DFT results

- gas-phase ligand-exchange intermediate (reactants NbI5 + Al(C2H5)3, products Nb(C2H5)I4 + Al(C2H5)2I), spin singlet, original and newly formed bonds coexisting: ωB97X-D3(BJ) separation of the aluminum and iodine atoms between which the reaction forms a bond 2.60 angstrom, Al-I MBO (bond formed on reaction) 0.54